Relaxed structures from a DFT study of a Ge dangling bond (backed by two Si and one Ge) near the interface of SiO2 on relaxed Si0.25Ge0.75(001)

They can include metastable forms and reference structures, such as a clean host or a free molecule. Learned potentials proposed many of the starting structures, and made any amorphous part.

A reaction's end (Ge70H4O72Si66), relaxed in HSE06:
212
Lattice="11.2212 0 0 0 11.2212 0 0.0683 0.5976 30.4881" pbc="T T T"
O 10.567 5.574 0.118
O 11.143 0.311 0.372
Ge 6.681 1.172 0.5
Ge 1.674 7.419 0.491
O 5.383 9.296 0.463
O 3.588 11.117 0.454
Si 4.803 4.828 0.728
Si 6.688 6.38 0.744
Si 0.976 1.483 0.807
Si 10.09 10.367 0.834
Si 9.637 4.499 0.902
Si 5.887 8.372 1.722
Si 2.768 0.379 1.819
Ge 5.677 2.934 1.929
Ge 2.912 5.817 1.881
Ge 8.347 0.187 2.032
Ge 0.108 8.642 1.969
Ge 11.062 3.038 2.108
Ge 8.317 5.752 2.34
Ge 4.177 1.608 3.33
Ge 1.464 4.406 3.338
Ge 4.303 7.269 3.288
Ge 7.054 9.819 3.326
Ge 1.589 10.031 3.317
Ge 9.869 7.276 3.43
Ge 9.715 1.598 3.516
Ge 7.015 4.187 3.593
Ge 0.042 0.139 4.745
Si 2.922 8.628 4.747
Ge 5.591 11.307 4.686
Si 2.835 3.009 4.76
Ge 5.573 5.748 4.79
Ge 0.037 5.785 4.781
Si 8.483 8.615 4.83
Si 8.444 2.94 4.991
Ge 1.442 1.597 6.133
Ge 1.48 7.227 6.123
Ge 7.067 7.168 6.143
Ge 7 1.486 6.188
Si 4.18 4.367 6.174
Si 9.865 4.382 6.203
Si 4.236 9.977 6.157
Si 9.862 9.984 6.171
Ge 2.851 0.16 7.545
Ge 5.594 2.962 7.55
Ge 5.639 8.595 7.538
Ge 0.034 2.985 7.569
Ge 2.826 5.775 7.563
Ge 8.465 5.766 7.578
Ge 0.034 8.598 7.558
Ge 8.469 11.346 7.58
Ge 4.209 1.582 9.011
Ge 9.846 1.578 8.992
Ge 7.055 4.334 8.982
Ge 1.443 4.363 9.004
Ge 4.228 7.2 8.975
Ge 9.836 7.2 9.004
Ge 1.459 9.976 8.999
Ge 7.058 9.953 8.998
Si 2.849 2.998 10.399
Si 8.474 2.972 10.38
Ge 11.219 5.743 10.401
Ge 5.615 5.755 10.373
Si 2.862 8.588 10.389
Si 8.439 8.589 10.393
Ge 0.029 11.378 10.412
Ge 5.642 11.379 10.4
Si 9.811 9.963 11.736
Ge 1.467 1.613 11.796
Ge 7.087 1.601 11.784
Si 9.823 4.331 11.774
Si 4.216 4.371 11.763
Ge 1.456 7.16 11.754
Ge 7.032 7.183 11.767
Si 4.242 9.964 11.752
Ge 8.427 5.725 13.14
Ge 11.184 8.547 13.083
Ge 2.912 11.387 13.148
Ge 11.244 3.013 13.212
Ge 5.66 3.057 13.153
Ge 2.831 5.719 13.199
Ge 5.589 8.575 13.186
Ge 8.489 11.367 13.177
Ge 1.395 9.96 14.414
Ge 9.837 7.094 14.548
Ge 4.345 1.61 14.572
Ge 9.843 1.604 14.628
Ge 4.14 7.192 14.635
Ge 7.09 9.924 14.573
Ge 1.45 4.348 14.721
Ge 7.002 4.461 14.677
Si 8.512 8.532 15.926
Si 2.66 8.6 15.917
Ge 0.091 11.353 15.94
Si 2.888 2.877 16.032
Si 8.432 3.022 15.981
Ge 5.762 11.373 15.99
Ge 11.241 5.823 16.127
Ge 5.572 5.922 16.134
Ge 3.773 10.379 17.021
Si 2.048 0.87 17.111
Si 10.315 9.522 17.098
Si 7.218 1.559 17.337
Si 0.829 7.841 17.254
Si 4.27 4.297 17.369
Si 7.07 7.386 17.422
Ge 9.915 4.205 17.478
H 10.935 3.159 17.956
O 8.414 0.916 18.292
O 7.764 6.274 18.371
Si 5.546 2.672 18.531
O 3.307 5.079 18.487
O 6.499 8.539 18.457
H 3.975 10.023 18.491
O 9.896 9.961 18.632
O 1.862 0.826 18.77
O 1.012 7.71 18.903
O 4.363 1.612 18.953
Si 8.891 5.495 19.221
Si 9.012 11.091 19.372
O 0.908 5.227 19.643
Si 2.933 1.597 19.707
O 2.293 3.055 19.849
Si 2.397 4.635 19.751
O 9.951 6.595 19.782
O 6.204 3.183 19.918
Si 6.661 9.159 19.946
Si 0.329 6.703 19.971
O 7.716 10.374 20.029
O 9.97 0.618 20.466
O 8.152 4.816 20.5
O 5.218 9.694 20.479
Si 6.708 4.264 20.983
O 7.149 8.014 20.999
O 3 5.14 21.147
O 5.593 5.431 21.054
O 3.196 1.006 21.169
O 3.986 7.522 21.276
O 0.671 7.148 21.48
Si 4.233 5.987 21.706
Si 4.432 9.007 21.726
Si 10.573 11.479 21.937
O 3.141 9.846 22.188
O 10.076 9.967 22.173
O 0.962 11.472 22.171
O 6.855 3.495 22.381
Si 2.568 11.358 22.364
Si 6.94 8.008 22.607
O 5.549 8.81 22.909
O 9.925 1.254 23.024
Si 0.508 6.904 23.064
O 6.895 6.499 23.163
O 4.215 5.835 23.314
O 11.024 5.49 23.385
O 8.155 8.697 23.364
Si 9.675 9.153 23.492
O 10.753 7.999 23.71
O 3.106 0.659 23.799
O 1.929 6.999 23.809
Si 6.58 3.055 23.903
O 5.214 2.219 24.055
O 7.739 2.027 24.345
Si 9.348 1.962 24.352
O 9.889 3.457 24.378
Si 3.209 6.308 24.491
Si 10.143 5.003 24.649
Si 7.172 5.929 24.657
O 6.563 4.428 24.782
O 8.77 5.833 24.829
O 9.676 10.067 24.785
Si 4.094 1.384 24.862
O 2.806 5.016 25.353
O 3.937 7.389 25.439
O 9.812 1.214 25.71
O 3.212 2.449 25.683
O 6.527 6.99 25.709
O 4.758 11.581 25.943
O 10.971 5.177 26.016
Si 10.228 10.906 26.004
O 0.62 10.776 26.115
Si 3.228 3.879 26.407
Si 5.193 7.596 26.437
O 5.223 9.162 26.863
O 4.658 4.197 27.082
Si 4.513 10.586 27.213
O 9.586 10.298 27.359
O 2.908 10.437 27.373
Si 1.427 11.028 27.5
O 2.19 3.84 27.617
Si 10.731 5.087 27.6
O 1.328 1.38 27.802
O 5.011 6.718 27.784
O 9.23 5.587 27.961
O 10.945 3.561 28.14
Si 5.241 5.173 28.222
O 6.801 4.768 28.347
O 0.582 6.092 28.292
Si 1.177 2.867 28.381
Si 10.307 9.755 28.698
O 0.642 10.233 28.671
O 5.042 11.162 28.652
O 10.351 8.159 28.871
Si 8.072 5.438 29.075
Si 0.178 7.082 29.511
H 7.435 2.322 29.743
O 4.525 4.989 29.658
O 7.535 6.834 29.749
O 1.556 2.834 29.943
O 9.504 10.388 29.94
O 8.669 4.483 30.259
Si 5.106 11.334 30.289
H 2.748 9.034 30.442

A reaction's end (Ge70H4O72Si66), relaxed in HSE06:
212
Lattice="11.2212 0 0 0 11.2212 0 0.0683 0.5976 30.4881" pbc="T T T"
O 10.576 5.573 0.114
O 11.15 0.315 0.369
Ge 6.69 1.175 0.495
Ge 1.681 7.423 0.482
O 5.389 9.3 0.46
O 3.595 11.122 0.455
Si 4.808 4.829 0.728
Si 6.692 6.384 0.74
Si 0.984 1.485 0.807
Si 10.098 10.372 0.835
Si 9.643 4.502 0.9
Si 5.897 8.377 1.717
Si 2.776 0.384 1.82
Ge 5.688 2.938 1.925
Ge 2.918 5.824 1.876
Ge 8.356 0.194 2.03
Ge 0.119 8.647 1.964
Ge 11.07 3.044 2.104
Ge 8.325 5.76 2.334
Ge 4.189 1.614 3.327
Ge 1.474 4.412 3.331
Ge 4.314 7.275 3.28
Ge 7.065 9.824 3.321
Ge 1.6 10.034 3.312
Ge 9.881 7.281 3.424
Ge 9.726 1.604 3.512
Ge 7.027 4.193 3.587
Ge 0.056 0.145 4.738
Ge 5.605 0.092 4.68
Si 2.938 8.636 4.739
Si 2.847 3.016 4.754
Ge 0.049 5.79 4.774
Ge 5.586 5.755 4.781
Si 8.497 8.622 4.823
Si 8.457 2.948 4.985
Ge 1.456 1.603 6.126
Ge 1.497 7.234 6.11
Ge 7.081 7.175 6.134
Ge 7.015 1.494 6.18
Si 4.194 4.375 6.164
Si 9.879 4.388 6.197
Si 4.25 9.985 6.151
Si 9.877 9.991 6.162
Ge 2.868 0.17 7.537
Ge 5.611 2.972 7.538
Ge 0.056 8.607 7.543
Ge 5.654 8.604 7.527
Ge 0.048 2.99 7.561
Ge 2.841 5.786 7.551
Ge 8.479 5.773 7.569
Ge 8.485 11.356 7.57
Ge 4.227 1.594 9
Ge 9.861 1.584 8.987
Ge 7.07 4.34 8.974
Ge 1.459 4.372 8.989
Ge 4.244 7.209 8.962
Ge 9.863 7.208 8.982
Ge 1.476 9.984 8.989
Ge 7.074 9.963 8.984
Si 2.869 3.016 10.382
Si 8.489 2.979 10.373
Ge 11.233 5.746 10.388
Ge 5.63 5.764 10.36
Si 2.881 8.599 10.376
Si 8.472 8.602 10.363
Ge 0.049 11.385 10.407
Ge 5.664 11.393 10.388
Ge 1.475 7.163 11.733
Ge 7.078 7.188 11.723
Si 4.263 9.978 11.734
Si 9.826 9.969 11.727
Ge 1.488 1.634 11.777
Ge 7.105 1.613 11.782
Si 9.838 4.337 11.768
Si 4.234 4.381 11.756
Ge 5.666 3.059 13.149
Ge 8.432 5.724 13.131
Ge 11.193 8.531 13.062
Ge 5.662 8.598 13.125
Ge 2.94 11.418 13.127
Ge 0.04 3.022 13.207
Ge 2.842 5.732 13.188
Ge 8.512 11.377 13.172
Ge 1.377 9.993 14.359
Ge 9.838 7.093 14.541
Ge 4.367 1.609 14.584
Ge 9.867 1.608 14.63
Ge 4.224 7.204 14.553
Ge 7.099 9.954 14.569
Ge 1.486 4.336 14.723
Ge 7.007 4.464 14.675
Si 3.047 8.957 15.658
Si 8.503 8.535 15.908
Ge 0.152 11.379 15.945
Si 2.894 2.844 16.047
Si 8.427 3.011 15.98
Ge 5.728 11.341 16.01
Ge 11.205 5.765 16.115
Ge 5.571 5.932 16.132
H 2.05 8.012 16.733
Si 2.159 0.775 17.129
Si 10.278 9.581 17.064
Si 7.194 1.553 17.322
Si 0.611 7.771 17.332
Si 4.25 4.306 17.363
Si 7.075 7.386 17.421
Ge 3.939 10.288 17.386
Ge 9.894 4.174 17.5
H 10.93 3.143 17.973
O 8.387 0.949 18.315
O 7.768 6.259 18.356
Si 5.529 2.685 18.523
O 3.272 5.072 18.484
O 6.528 8.533 18.466
O 9.874 9.998 18.603
O 1.844 0.835 18.774
O 0.882 7.729 18.95
O 4.332 1.654 18.967
Si 8.865 5.472 19.236
Si 8.993 11.113 19.376
Si 2.902 1.611 19.719
O 0.885 5.24 19.663
Si 2.372 4.636 19.759
O 9.903 6.564 19.848
O 2.245 3.061 19.876
O 6.187 3.177 19.917
Si 0.276 6.689 20.035
Si 6.659 9.162 19.952
O 7.714 10.376 20.041
O 9.961 0.615 20.476
O 8.122 4.797 20.508
O 5.214 9.697 20.475
Si 6.679 4.251 20.991
O 7.143 8.015 21.007
O 5.573 5.425 21.063
O 3.178 1.02 21.181
O 2.981 5.147 21.151
O 3.97 7.526 21.263
O 0.65 7.154 21.523
Si 4.215 5.995 21.707
Si 4.42 9.01 21.716
Si 10.559 11.471 21.946
O 3.131 9.849 22.182
O 10.066 9.957 22.184
O 0.947 11.467 22.181
O 6.832 3.483 22.387
Si 2.555 11.359 22.367
Si 6.925 8.008 22.613
O 5.529 8.803 22.908
O 9.906 1.242 23.034
Si 0.487 6.91 23.108
O 6.887 6.497 23.169
O 4.195 5.854 23.315
O 11.009 5.489 23.404
O 8.133 8.702 23.378
Si 9.652 9.156 23.509
O 10.725 8 23.75
O 3.09 0.65 23.807
O 1.908 7.009 23.846
Si 6.563 3.048 23.91
O 5.196 2.215 24.059
O 7.721 2.021 24.357
Si 9.33 1.956 24.359
O 9.869 3.452 24.371
Si 3.199 6.313 24.504
Si 10.125 4.993 24.66
Si 7.159 5.925 24.662
O 6.546 4.425 24.785
O 8.755 5.825 24.845
O 9.651 10.082 24.794
Si 4.08 1.377 24.866
O 2.806 5.01 25.354
O 3.926 7.389 25.457
O 9.803 1.222 25.722
O 3.202 2.442 25.693
O 6.516 6.987 25.715
O 4.752 11.575 25.944
O 10.962 5.157 26.022
Si 10.216 10.913 26.012
O 0.608 10.777 26.118
Si 3.225 3.875 26.41
Si 5.186 7.594 26.448
O 5.219 9.16 26.874
O 4.654 4.192 27.086
Si 4.507 10.585 27.216
O 9.578 10.302 27.367
O 2.901 10.437 27.375
Si 1.42 11.029 27.5
O 2.184 3.843 27.618
Si 10.729 5.082 27.607
O 1.322 1.38 27.803
O 5.008 6.714 27.794
O 9.229 5.586 27.963
O 10.944 3.561 28.159
Si 5.239 5.167 28.226
O 6.8 4.764 28.349
O 0.581 6.096 28.285
Si 1.178 2.866 28.387
Si 10.302 9.755 28.703
O 0.638 10.233 28.673
O 5.038 11.167 28.651
O 10.348 8.159 28.873
Si 8.07 5.437 29.075
Si 0.181 7.085 29.506
H 7.445 2.322 29.737
O 4.525 4.981 29.662
O 7.536 6.835 29.744
O 1.57 2.832 29.944
O 9.504 10.389 29.947
O 8.67 4.485 30.26
Si 5.11 11.339 30.287
H 2.753 9.038 30.429
